First-principles data

r2SCAN+rVV10 predicts that the reaction Ti-O + H2 → Ti-H + H-O of one molecule with one Ti-O bond in amorphous phase of SrTiO3 (typical 1.74 Å Ti–O bond, attacked Ti bonded to 5 O, leaving O to 1 Ti and 3 Sr at angles 111°, 127°, 142° to the bond, in the product) (remark: a learned potential made the glass; other bonds change too; reducing the cations instead may be far more favourable; the attacked bond doesn't fully break) has a Bader charge of the attacked Ti of 2.27 e, a Bader charge of the leaving O of -1.34 e, a Bader charge of the molecule's attacking H of -0.55 e and a Bader charge of the transferred H of 0.62 e.